DFT results

Q: What does DFT-r2SCAN give for orthorhombic La₃RhSi₂ (lanthanum rhodium silicide) [Pnma, #62] (remark: metallic, and in good metals electrons carry most of the heat)?
A: The K/G is 2.36, the longitudinal elastic wave velocity (vl) is 3.93 km s⁻¹, the S-wave velocity VS is 2.05 km s⁻¹, the average sound velocity is 2.29 km s⁻¹, the ΘD is 230 K and the κph,min is 0.51 W/m·K.

Task: estimate the DFT-r2SCAN result for tetragonal SrRhGe₃ (strontium rhodium germanide) [I4mm, #107].
Answer: average Bader volume of Sr 18.1 Å³, average Bader volume of Rh 21.6 Å³ and average Bader volume of Ge 20.3 Å³

Task: estimate the r²SCAN+rVV10 result for trigonal RbNaTcCl₆ (rubidium sodium technetium chloride) [P3̄1c, #163].
Answer: 4p-projected electron count per Rb site in the occupied bands 6.0, normalized first moment of the occupied Rb 4p projected density of states about the VBM -8.96 eV, 4d-projected electron count per Tc site in the occupied bands 5.1, normalized first moment of the occupied Tc 4d projected density of states about the VBM -2.74 eV, 3p-projected electron count per Cl site in the occupied bands 5.5 and normalized first moment of the occupied Cl 3p projected density of states about the VBM -1.91 eV

Task: estimate the DFT-r2SCAN result for monoclinic YbMgF₄ (ytterbium magnesium fluoride) [C2/c, #15].
Answer: bulk resistivity times mean free path along the axis where the product is largest 249 ×10⁻¹⁶ Ω m²

Q: What does DFT-r2SCAN give for Y7Ni2Te2 [Imm2]?
A: The bulk modulus is 62 GPa.

Task: estimate the DFT-HSE06 result for Mg2Pt9Ge [P4/mmm].
Answer: calculated band gap 0.00 eV

Task: estimate the DFT-r2SCAN result for orthorhombic MgRuIn₂ intermetallic [Cmcm, #63].
Answer: wavelength of the reflectance dip 510 nm and reflectance at the dip 42 %

Task: estimate the r²SCAN+U result for triclinic TlMn(BO₃)₂ [P1̄, #2].
Answer: largest sphere-integrated spin magnetic moment 3.39 μ_B